{"compound": "K2Li2TiSe4", "space_group": "C222", "method": "hybrid DFT (HSE06)", "calculated band gap [eV]": 2.8}
{"compound": "disodium diselenide (NaSe)", "space_group": "P6_3/mmc, #194", "system": "(11-20) facet, 7.0 Å film", "method": "GW (G₀W₀@r2SCAN)", "calculated band gap [eV]": 3.0}
{"compound": "Be3ZnCd2Se3Te3", "space_group": "P31m", "system": "(10-10) surface, 18.3 Å film", "method": "TM", "calculated band gap [eV]": 1.8}
{"compound": "BaBi2O4", "space_group": "C2/m, #12", "method": "HSE06+D3(BJ)", "calculated band gap [eV]": 3.5}
{"compound": "SeSnTe (110)", "space_group": "C2/m, #12", "system": "15.1 Å film", "method": "hybrid DFT (HSE06)", "calculated band gap [eV]": 0.0}
{"compound": "InZnZr2 (100)", "space_group": "I4/mmm, #139", "system": "6.5 Å film", "method": "DFT-PBEsol", "calculated band gap [eV]": 0.0}
{"compound": "Ta3W4", "space_group": "I4/mmm, #139", "method": "hybrid DFT (HSE06)", "calculated band gap [eV]": 0.0}
{"compound": "In2IrMg4Pd (11-20)", "space_group": "P-6m2, #187", "system": "11.5 Å film", "method": "HSE12", "calculated band gap [eV]": 0.0}
{"compound": "AgAsLi2S4", "space_group": "I-42m, #121", "method": "sX-LDA", "calculated band gap [eV]": 2.4}
{"compound": "Al4CoIr2Ni", "space_group": "C2/m, #12", "method": "hybrid DFT (HSE06)", "calculated band gap [eV]": 0.0}
{"compound": "CaS2Y", "space_group": "P6_3/mmc, #194", "method": "DFT (LDA)", "calculated band gap [eV]": 0.0}
{"compound": "AuTiZn2 (110)", "space_group": "F-43m, #216", "system": "4.4 Å film", "method": "hybrid DFT (HSE06)", "calculated band gap [eV]": 0.0}
{"compound": "CaY2Ru", "space_group": "P4/mmm", "system": "(110) surface, 12.0 Å film", "method": "DFT (LDA)", "calculated band gap [eV]": 0.0}
{"compound": "Co3Ti4W (110)", "space_group": "P4/mmm, #123", "system": "4.3 Å film", "method": "BEEF-vdW", "calculated band gap [eV]": 0.0}
{"compound": "GeSeSn2Te3", "space_group": "Cm, #8", "method": "hybrid DFT (HSE06)", "calculated band gap [eV]": 0.0}
{"compound": "Mg4RhNi", "space_group": "P4/mmm", "system": "(110) surface, 6.6 Å film", "method": "HSEsol", "calculated band gap [eV]": 0.0}